Simulation summary

* MgNi₂Sn (P6₃/mmc, hexagonal): r²SCAN mean Bader charge (Mg) 1.60 e, mean Bader charge (Ni) -0.79 e, mean Bader charge (Sn) -0.01 e
* double perovskite NaCa₂IO₆: r²SCAN mean Bader charge (Na) 0.88 e, mean Bader charge (Ca) 1.63 e, mean Bader charge (I) 3.65 e, mean Bader charge (O) -1.30 e
* MgCu₂Au (Pmmn, orthorhombic): r²SCAN mean Bader charge (Mg) 1.61 e, mean Bader charge (Cu) -0.20 e, mean Bader charge (Au) -1.21 e
* MnCoIrSn (F-43m, cubic): r²SCAN mean Bader charge (Mn) 0.79 e, mean Bader charge (Co) -0.03 e, mean Bader charge (Ir) -1.42 e, mean Bader charge (Sn) 0.65 e
* Zr₃Ir (I-42m, tetragonal): r²SCAN mean Bader charge (Zr) 0.92 e, mean Bader charge (Ir) -2.75 e
* Tl₄CdV₅O₁₅Cl (P4, tetragonal): r²SCAN mean Bader charge (Tl) 0.85 e, mean Bader charge (Cd) 1.38 e, mean Bader charge (V) 2.26 e, mean Bader charge (O) -1.03 e, mean Bader charge (Cl) -0.69 e
* Ti4Zn2CN (P-3m1): r²SCAN mean Bader charge (Ti) 1.46 e, mean Bader charge (Zn) -0.92 e, mean Bader charge (C) -2.07 e, mean Bader charge (N) -1.93 e
* NaNpSn₂I₈ (P2/m, monoclinic): r2SCAN+U mean Bader charge (Na) 0.87 e, mean Bader charge (Np) 1.85 e, mean Bader charge (Sn) 1.02 e, mean Bader charge (I) -0.60 e
* CsTlZn₂Cl₈ (R-3, rhombohedral): r2SCAN+rVV10 mean Bader charge (Cs) 0.89 e, mean Bader charge (Tl) 1.42 e, mean Bader charge (Zn) 1.17 e, mean Bader charge (Cl) -0.58 e
* Sr5Pd2Bi5 (C2/m): r2SCAN+rVV10 mean Bader charge (Sr) 1.38 e, mean Bader charge (Pd) -0.83 e, mean Bader charge (Bi) -1.05 e
* NaPaOS₂ (Cmcm, orthorhombic): r²SCAN mean Bader charge (Na) 0.87 e, mean Bader charge (Pa) 2.58 e, mean Bader charge (O) -1.20 e, mean Bader charge (S) -1.13 e
* CaMoON2 (P1): r²SCAN mean Bader charge (Ca) 1.58 e, mean Bader charge (Mo) 2.41 e, mean Bader charge (O) -1.28 e, mean Bader charge (N) -1.35 e
* C₁₀H₉ClN₄OS (P-1, triclinic): r2SCAN+rVV10 mean Bader charge (C) 0.27 e, mean Bader charge (H) 0.21 e, mean Bader charge (O) -1.24 e, mean Bader charge (N) -0.79 e, mean Bader charge (S) 0.07 e, mean Bader charge (Cl) -0.27 e
* SrPd₂In₃ (C2/m, monoclinic): r²SCAN mean Bader charge (Sr) 1.42 e, mean Bader charge (Pd) -0.96 e, mean Bader charge (In) 0.17 e
* CsRb₂Mn₃Cl₉ (R-3m, rhombohedral): r2SCAN+U+rVV10 mean Bader charge (Cs) 0.88 e, mean Bader charge (Rb) 0.89 e, mean Bader charge (Mn) 1.44 e, mean Bader charge (Cl) -0.78 e
* Fr₃MnH₅ (I4/mcm, tetragonal): r2SCAN+rVV10 mean Bader charge (Fr) 0.77 e, mean Bader charge (Mn) 0.98 e, mean Bader charge (H) -0.66 e
* La3IrO7 (Cmcm): r²SCAN mean Bader charge (La) 2.15 e, mean Bader charge (Ir) 2.01 e, mean Bader charge (O) -1.21 e
* BaNiCuAl₅ (Imm2, orthorhombic): r²SCAN mean Bader charge (Ba) 1.13 e, mean Bader charge (Ni) -3.30 e, mean Bader charge (Cu) -2.73 e, mean Bader charge (Al) 0.98 e
* HfTiSnC (P-6m2, hexagonal): r²SCAN mean Bader charge (Hf) 1.60 e, mean Bader charge (Ti) 1.51 e, mean Bader charge (Sn) -0.92 e, mean Bader charge (C) -2.19 e
* RbU(BO3)2 (R-3): r2SCAN+U mean Bader charge (Rb) 0.90 e, mean Bader charge (U) 2.98 e, mean Bader charge (B) 2.42 e, mean Bader charge (O) -1.45 e
* ZrPdSi (P21/m): r²SCAN mean Bader charge (Zr) 1.61 e, mean Bader charge (Pd) -0.95 e, mean Bader charge (Si) -0.66 e
* RuIrS₄ (P2₁/c, monoclinic): r²SCAN mean Bader charge (Ru) 0.72 e, mean Bader charge (Ir) 0.61 e, mean Bader charge (S) -0.33 e
* Sr2CrO4 (P21/c): r2SCAN+U mean Bader charge (Sr) 1.62 e, mean Bader charge (Cr) 1.91 e, mean Bader charge (O) -1.29 e
* Sr₃PtAu (P2₁/c, monoclinic): r²SCAN mean Bader charge (Sr) 1.22 e, mean Bader charge (Pt) -1.91 e, mean Bader charge (Au) -1.74 e